Calculated properties

We ran r2SCAN on TaPd₆In [No. 123] and found that its total DOS at the Fermi energy calculated with SOC is 0.12 per eV per atom.

When La₂PtZnIn [No. 11] is calculated with r2SCAN, the plasma frequency is 2.37 eV, the root-mean-square Fermi velocity is 3.11 ×10⁵ m/s, the λ × ρ_0 is 29.6 ×10⁻¹⁶ Ω m², the plasma frequency along the direction where it is lowest is 1.98 eV, the maximum plasma energy ħω_p is 2.84 eV and the ρ × λ (best axis) is 22.3 ×10⁻¹⁶ Ω m².

We ran r2SCAN on Mn₆Co₅Ge [No. 65] and found that its Mn 3d electron count per atom (filled states) is 5.8, its normalized first moment of the occupied Mn 3d projected density of states about E_F is -2.14 eV, its Co 3d electron count per atom (filled states) is 7.8, its normalized first moment of the occupied Co 3d projected density of states about E_F is -1.89 eV, its Ge 4s electron count per atom (filled states) is 1.5 and its normalized first moment of the occupied Ge 4s projected density of states about E_F is -9.77 eV.

We ran r2SCAN on Co₂ZnIn [No. 47] and found that its Co atomic magnetic moment μ(Co) is 1.64 μB and its Zn atomic magnetic moment μ(Zn) is -0.04 μB.

We ran r2SCAN+rVV10 shifted to the HSE06 gap on RbY₂AgS₄ [No. 63] and found that its refractive index n_a at 589 nm is 2.50, its refractive index for 589 nm light polarised parallel to the b-axis is 2.42 and its refractive index n in the crystallographic c direction at λ = 589 nm is 2.52.

We ran r2SCAN on Ba3Al2 [Cmmm] (remark: metallic, and in good metals electrons carry most of the heat) and found that its Pugh's ratio B/G is 1.74, its longitudinal elastic wave velocity (v_l) is 3.00 km s⁻¹, its transverse speed of sound is 1.71 km s⁻¹, its v_m is 1.90 km s⁻¹, its θ_D is 161 K and its minimum phonon thermal conductivity is 0.29 W/m-K.

When V₅MoFe₂ [No. 139] is calculated with r2SCAN, the magnetic polarization J is 0.11 T and the spin polarization ratio at the Fermi level is 14 %.

When Ti12NiGa3 [Pmmm] is calculated with r2SCAN, the mean atoms-in-molecules (AIM) charge on Ti is 0.62 e, the mean atoms-in-molecules (AIM) charge on Ni is -2.10 e and the mean atoms-in-molecules (AIM) charge on Ga is -1.78 e.